wurtzite Zn0.67Mg0.33O with Be on 8.33% of the cation sites, stress-free, one quasi-random Zn28Mg16Be4O48 cell, lowest unconstrained path found for polarization reversal in 48 formula units by HSE06 on r²SCAN+rVV10 geometries (remark: not checked against measurements) -> switching barrier 44.1 meV per formula unit
polar orthorhombic (Pca21) ZrO2 with Ti on 6.25% of the cation sites, (111) layer under equibiaxial strain of -3%, one Zr30Ti2O64 special quasi-random cell, domain-wall-free switching with interchange of spacer and polar sublayers by r²SCAN+rVV10 (remark: not checked against measurements; the path passes a structure below both polar states) -> switching barrier 23.0 meV per formula unit
anion-doped polar o-ZrO2 with 3.12% of the anion sites occupied by N and 1.56% of the O sites vacant as charge compensation, Zr32O61N2 simulation cell under stress-free conditions, homogeneous 180° switching through the Pbcm structure with oxygen crossing the metal-atom planes by r²SCAN+rVV10 (remark: not checked against measurements) -> switching barrier 146.2 meV per formula unit, energy of the reversed state relative to the start, with the dopants left in place 18.6 meV per formula unit, spontaneous polarization (half the charge switched along c) 66.6 μC/cm²
charge-compensated Y/Sc co-doped polar orthorhombic HfO2 (Pca2_1) with Y on 6.25% and Sc on 6.25% of cation sites and vacancies on 3.12% of O sites, stress-free, one SQS (Hf28Y2Sc2O62), homogeneous switching, polar layers become spacers and spacers become polar by DFT (PBEsol) (remark: not checked against measurements) -> switching barrier 42.6 meV per formula unit, energy of the reversed state relative to the start, with the dopants left in place 18.4 meV per formula unit, spontaneous polarization (half the charge switched along c) 45.2 μC/cm²